Calculations on titanium replacing germanium in alpha-quartz germanium dioxide (charge +1, spin 1/2, about C1 symmetry, nucleus: Ge with 4 O at 1.73 to 1.75 Å, 3.64 Å from the atom with the most spin) with PBEsol on HSE06 geometries (remark: a lower, rearranged state exists; the isotropic part lacks core polarization) yield an a_iso(⁷³Ge) of 1.31 MHz and a uniaxial part (A∥ − A_iso)/2 of the Ge-73 hyperfine tensor of -0.06 MHz.